First-principles data

- cadmium germanium arsenide [Amm2], In_Ge defect (site 1 of 2), 25% In doping: r2SCAN+D3(BJ) (remark: doubtful: the average over energy may be far from the value at the Fermi level itself, and can even change the other way) density of states within about 0.4 eV of the Fermi level 0.227 states/eV per atom
- Zr5CN4 [R-3m], Hf_Zr defect (site 3 of 3), 20% Hf doping: DFT (LDA) density of states within about 0.4 eV of the Fermi level 0.294 states/eV per atom
- Nb3Te4 [P63/m]: DFT-r2SCAN density of states within about 0.4 eV of the Fermi level 0.395 states/eV per atom
- Al4Hf2C5 [C2/m]: vdW-DF-cx density of states within about 0.4 eV of the Fermi level 0.150 states/eV per atom
- VSnTe4 [P2/m], v_Sn[0] defect, cell size N_atoms = 24: r2SCAN+rVV10 density of states within about 0.4 eV of the Fermi level 0.618 states/eV per atom, spin polarisation near the Fermi level 3.65 %, net spin moment of the cell 0.184 μB, largest spin moment on one atom 1.826 μB
- SnGe [F-43m], neutral Ge vacancy, 32-atom cell: DFT-PBEsol density of states within about 0.4 eV of the Fermi level 0.264 states/eV per atom
- TiV3O8 [P2/m]: vdW-DF2 density of states within about 0.4 eV of the Fermi level 0.451 states/eV per atom, spin polarisation near the Fermi level 94.38 %, largest spin moment on one atom 1.177 μB
- Mo3ReS8 [Pmm2]: PBE+D3(BJ) density of states within about 0.4 eV of the Fermi level 0.240 states/eV per atom, shear modulus (Hill average) 42.91 GPa, Young's modulus (Hill average) 102.9 GPa, Poisson's ratio (Hill average) 0.199
- SnGeS2Te2, sheet: DFT-PBE density of states within about 0.4 eV of the Fermi level 0.312 states/eV per atom
- PdNiGe [P4/nmm], V_Pd[0] defect, cell size N_atoms = 24: DFT-PBEsol density of states within about 0.4 eV of the Fermi level 0.247 states/eV per atom
- disilicon carbide [C2221]: DFT-PBE density of states within about 0.4 eV of the Fermi level 0.065 states/eV per atom
- La2Sb [I4/mmm], Bi_Sb defect, 1-in-10 replacement: DFT-r2SCAN density of states within about 0.4 eV of the Fermi level 1.095 states/eV per atom
- Ba2Fe4S3Se3 [Amm2], Br substituting for Se (4-fold site), 1 in 6: DFT-PBE density of states within about 0.4 eV of the Fermi level 0.703 states/eV per atom, spin polarisation near the Fermi level -10.20 %, net spin moment of the cell 21.24 μB, largest spin moment on one atom 2.770 μB
- NbMoS3Se, Cl_S defect (site 1 of 3) in a sheet, 8.33% Cl doping: GFN1-xTB (tight binding) (remark: doubtful: the average over energy may be far from the value at the Fermi level itself, and can even change the other way) density of states within about 0.4 eV of the Fermi level 0.527 states/eV per atom
- WTaS3Se [P3m1], Ta_i[0] defect, cell size N_atoms = 24: DFT (LDA) density of states within about 0.4 eV of the Fermi level 0.320 states/eV per atom
- SnGe5 [C2/m], As_Sn defect, 25% As doping: DFT-PBEsol density of states within about 0.4 eV of the Fermi level 0.141 states/eV per atom
- RuRh [R-3m], V_Ru[0] defect, cell size N_atoms = 32: DFT-PBEsol density of states within about 0.4 eV of the Fermi level 1.114 states/eV per atom
- Hf3Zr2Sn [Pmm2]: vdW-DF-cx density of states within about 0.4 eV of the Fermi level 0.931 states/eV per atom
- Hf4TaS6Te4 [P-3m1], Te_i[0] defect, cell size N_atoms = 45: vdW-DF-cx density of states within about 0.4 eV of the Fermi level 0.427 states/eV per atom
- CuInAl [Amm2]: DFT-PBE density of states within about 0.4 eV of the Fermi level 0.346 states/eV per atom
- Pt10AuAlP2 [Pmmm]: DFT-r2SCAN (remark: doubtful) density of states within about 0.4 eV of the Fermi level 0.435 states/eV per atom
- epsilon-Cu3Sn [Pmmn]: DFT-PBEsol density of states within about 0.4 eV of the Fermi level 0.264 states/eV per atom
- Hf2WTiO8 [Cmmm], V_Hf[0] defect, cell size N_atoms = 24: DFT (LDA) (remark: doubtful) density of states within about 0.4 eV of the Fermi level 0.000 states/eV per atom
- Ca3ZnCu2O6 [P2/m], neutral H interstitial, 24-atom cell: DFT-PBE (remark: doubtful) density of states within about 0.4 eV of the Fermi level 0.161 states/eV per atom
- Hf5C2N3 [C2/m], P_N defect (site 2 of 2), 1-in-9 replacement: DFT-r2SCAN density of states within about 0.4 eV of the Fermi level 0.234 states/eV per atom
- Pt2Ga3 [P-3m1]: DFT-PBEsol density of states within about 0.4 eV of the Fermi level 0.229 states/eV per atom
- B2 ScAg: DFT-PBE density of states within about 0.4 eV of the Fermi level 0.990 states/eV per atom
- HfTi2N3 [P-3m1], neutral N vacancy (next to 6 Ti), 24-atom cell: DFT-PBE density of states within about 0.4 eV of the Fermi level 0.422 states/eV per atom
- PbSiSe3 [R3m], Ga_Pb defect, 25% Ga doping: rev-vdW-DF2 density of states within about 0.4 eV of the Fermi level 0.148 states/eV per atom
- ScFeRh [Imma]: DFT-PBE density of states within about 0.4 eV of the Fermi level 0.858 states/eV per atom, spin polarisation near the Fermi level -12.03 %, largest spin moment on one atom 2.215 μB
- ScZr [P3m1], W_Sc defect (site 2 of 5), 5% W doping: DFT-r2SCAN density of states within about 0.4 eV of the Fermi level 1.226 states/eV per atom
- TaNbS2Se2 [P3m1], As substituting for S (next to 3 Nb), 5.56% As: PBE+D3(BJ) density of states within about 0.4 eV of the Fermi level 0.564 states/eV per atom